Crystal & Symmetry & Theory & DOS within ~0.4 eV of E$_{F}$ [states/eV per atom] \\
\hline
Co2Ni2InSnSb2 & Pmm2 & r²SCAN-L & 0.738 \\